Simulation summary

Within DFT-LDA, trigonal Y2InN3 (space group P-3m1) (ε = +2% along [0001], all other strain components zero) is found to have an average distance from each atom to its closest neighbor of 2.387 Å, a shortest bond length from Y to its first coordination sphere of 2.372 Å and a first-shell Y bond distance (max.) of 2.419 Å.
YLuSi2O7 (space group C2/m) was studied in DFT-LDA, where its theoretical Eg^dir equals 4.584 eV.
A 2D sheet of WMoS4 was studied in PBE0@PBE, where its electron affinity equals 3.45 eV.
tetragonal HfVO4 (space group P-42_1m) (non-spin-polarized) was studied in DFT (PBE) (remark: doubtful), where its N(E) within ~0.4 eV of EF equals 0.577 states/eV per atom.
Within MACE-MPA-0 (machine-learned potential), Sr2TiNbO6 (space group P4/mmm) is found to have a G_Hill of 90.18 GPa, an E_Hill of 230.5 GPa, a Hill-averaged Poisson ratio of 0.278, a longitudinal acoustic velocity (polycrystalline average) of 7.461 km/s, a shear sound speed (polycrystalline) of 4.138 km/s and a Debye temperature from elastic constants of 583.8 K.
Within revPBE, a 2D sheet of PtTe2 (+1% in-plane biaxial strain) is found to have a frequency of the lowest Γ-point optical mode (negative values denote imaginary frequencies) of 122.0 1/cm.
Within DFT (PBE), PtNi3Si4 (space group Pm) (at 2.5 GPa) is found to have a cell volume per atom of 12.8 Å³/atom.
orthorhombic ScPb2NbO6 (space group Amm2) (-1% (001) biaxial strain) was studied in r2SCAN meta-GGA, where its first-shell O bond distance (max.) equals 2.396 Å and its strain component in the direction normal to (001) equals 0.782 %.
Within DFT (PBEsol), Zn3SeTe2 (space group I-4m2) is found to have an elastic constant C13 of 43.50 GPa, an elastic constant C33 of 74.67 GPa, an elastic constant C44 of 33.67 GPa, a Hill-averaged Poisson ratio of 0.299, a longitudinal acoustic velocity (polycrystalline average) of 3.952 km/s and a shear sound speed (polycrystalline) of 2.116 km/s.
monoclinic Ti4Pt3NiSi8 (space group Pm) (+1% uniaxial strain parallel to [001]) was studied in DFT (PBE), where its cell volume per atom equals 15.4 Å³/atom.
Within PBE+D3(BJ), trigonal InGa3Te4 (space group P3m1) (ε = +2% along [1-100], all other strain components zero) is found to have a strain energy Es of 2.300 meV atom⁻¹ and a longitudinal stress in uniaxial tension (+) or compression (−) of 1.258 GPa.
trigonal PbZnNCl (space group P3m1) ((0001) biaxial strain, ε∥ = +3%, ε⊥ = 0) was studied in rev-vdW-DF2, where its harmonic mean of the directional hole effective masses equals 1.313 mₑ, its strain energy Es equals 9.209 meV atom⁻¹ and its ⟨σ∥⟩ (tension positive) equals 2.354 GPa.
trigonal InAlN2 (space group P3m1) (ε = +3% along [0001], all other strain components zero) was studied in MACE-MPA-0 (machine-learned potential), where its strain energy Es equals 10.39 meV atom⁻¹ and its longitudinal stress in uniaxial tension (+) or compression (−) equals 8.402 GPa.
Within BLYP, orthorhombic Ca2SnO4 (space group Pbam) (remark: doubtful) is found to have a harmonic mean of the directional hole effective masses of 2.148 mₑ.
tetragonal Rb3BrI2 (space group P4/mmm) was studied in PET-OMAD-S (machine-learned potential), where its G_Hill equals 7.89 GPa, its E_Hill equals 19.96 GPa, its elastic constant C11 equals 31.37 GPa, its elastic constant C12 equals 5.46 GPa, its elastic constant C13 equals 5.84 GPa and its elastic constant C33 equals 30.72 GPa.
Within GW (G₀W₀@PBE), monoclinic TiGeN2O (space group Cc) (applied [001]–[100] shear of +2.25%) is found to have a theoretical Eg^dir of 4.485 eV.
Within AM05, orthorhombic Sc2In3AlN6 (space group Pmm2) (pressure: 4 GPa) is found to have an electron band mass of 0.15 mₑ.
Within DFT (PBE), tetragonal BaSrTi2O6 (space group P4/mmm) is found to have an electron band mass of 0.55 mₑ.
LaIn3 (space group Pm-3m) (on the lattice of LuIn3) was studied in DFT (PBEsol) (remark: without LO-TO splitting), where its ω_max(Γ) equals 179 1/cm.
monoclinic Ti2MoPtSi4 (space group Pm) was studied in DFT (PBEsol), where its unit cell dimension a equals 4.793 Å, its b equals 3.630 Å, its c-axis length equals 6.805 Å, its density ρ equals 7.082 g/cc, its average distance from each atom to its closest neighbor equals 2.469 Å and its interaxial angle β in the conventional cell equals 98.74 °.
Within r2SCAN meta-GGA, rhombohedral SrCaO2 (space group R-3m) is found to have a theoretical Eg^dir of 4.124 eV.
monoclinic TaNbN2 (space group C2) was studied in DFT (PBE), where its cell volume per atom equals 11.5 Å³/atom.
monoclinic Ir3Al4 (space group C2/m) was studied in DFT (PBE) (remark: doubtful: the cell's symmetry or starting geometry may have kept it from a lower structure), where its density ρ equals 9.331 g/cc, its average distance from each atom to its closest neighbor equals 2.529 Å, its unit cell dimension a equals 12.04 Å, its b equals 4.124 Å, its c-axis length equals 5.061 Å and its interaxial angle β in the conventional cell equals 104.3 °.
rocksalt LaS (+2% (001) biaxial strain) was studied in PET-OMat-S (machine-learned potential) (remark: without LO-TO splitting), where its ω_max(Γ) equals 257 1/cm.
Ag2H6SeSO10 (space group P1) was studied in rev-vdW-DF2 (remark: doubtful), where its harmonic mean of the directional hole effective masses equals 3.881 mₑ.
rhombohedral MgScGaO4 (space group R3m) (-1.6% (0001) biaxial strain) was studied in PET-OMAD-S (machine-learned potential), where its strain energy Es equals 5.353 meV atom⁻¹ and its ⟨σ∥⟩ (tension positive) equals -4.900 GPa.
orthorhombic YScAlN3 (space group Imm2) was studied in PET-OMat-S (machine-learned potential) (remark: without LO-TO splitting), where its ω_max(Γ) equals 595 1/cm.
SnSi5C6 (space group Cm) (-3.6% biaxial strain in the (001) plane, other dimensions held) was studied in DFT (PBEsol), where its electron band mass equals 0.36 mₑ.
CuGaAsCl (space group I212121) (-1.6% biaxial strain in the (100) plane) was studied in DFT (PBE) (remark: doubtful: the gap is so narrow that the bands may be inverted), where its harmonic mean of the directional hole effective masses equals 0.944 mₑ.
orthorhombic Mg2ZnHgSTe3 (space group Pmm2) (+0.5% (001) biaxial strain) was studied in HSE06@PBE, where its theoretical Eg^dir equals 1.417 eV.
Within PBE+D2, NaCl is found to have a formation energy from the elements of -2.02 eV per atom. In the lab, NaCl (Fm-3m) shows a formation enthalpy of -411.3 kJ/mol, or -2.131 eV/atom (cubic, 298 K).
Within DFT (PBE), cubic Cs2HfF6 (space group Fm-3m) (pressure: 5 GPa) is found to have a direction-averaged optical dielectric constant of 2.401, a long-wavelength index of refraction (isotropic average) of 1.549 and a ne − no of 0.000.